Compound; System; Method; Remark; Result
adsorbate-free Ir (111) facet; "surface Ir atom (bonded to 9 Ir, and to C and Mo of the adsorbate; 0.2 Å above the adsorbate-free surface's top heavy atom) beside reacted Mo(CO)6 (split into C4MoO4 (on Ir) and 2 × CO (on Ir)), areal coverage of 0.98 per square nanometer"; r²SCAN ΔSCF on r²SCAN+rVV10 geometries; "its lab check passed, but had no case like this; other products may be lower"; "Ir 4f7/2 core-level binding energy relative to E_F (calibrated against one experimental peak) 60.64 eV; binding energy offset of the iridium 4f7/2 photoemission peak from the substrate's own peak -0.17 eV; Ir 4f7/2 initial-state shift vs. the substrate line -0.36 eV; final-state relaxation term in BE(Ir 4f7/2) − BE(substrate Ir 4f7/2) 0.19 eV"
SiMe3(NMe2) adsorbed on amorphous SiO2 with 4.1 Si-CH3 per nm²; intact molecule, surface coverage 0.69 nm^-2; RPA+rSE@PBEsol//r²SCAN+rVV10; "not checked against measurements; one small patch, and a learned potential made the glass"; adsorption energy E_ads (negative = exothermic) -0.57 eV